Computed values

DFT-r2SCAN gives the (110) L12 Fe3Ge surface (outermost layer 2 Fe, subsurface FeGe and, on the other side, outermost layer FeGe, subsurface 2 Fe) a mean surface energy of 2.08 J/m² and a mean tensile surface stress averaged over directions of 1.9 N/m. r2SCAN+rVV10 gives the (0001) HgIn4As4Se surface (space group R3m) (outermost layer As, subsurface In, As, In, As, In and As and, on the other side, outermost layer Hg, subsurface Se) a mean surface energy of 0.95 J/m² and a mean tensile surface stress averaged over directions of 0.3 N/m. DFT-r2SCAN predicts that the (100) C15 ZrMo2 surface (space group Fd-3m) (outermost layer Zr, subsurface 2 Mo and, on the other side, outermost layer 2 Mo, subsurface Zr) has a mean surface energy of 2.91 J/m² and a mean tensile surface stress averaged over directions of 2.4 N/m. DFT-r2SCAN predicts that the (100) perovskite-type CeRh3B surface (outermost layer CeRh, subsurface Rh2B and, on the other side, outermost layer Rh2B, subsurface CeRh) has a mean surface energy of 1.89 J/m² and a mean tensile surface stress averaged over directions of 2.7 N/m.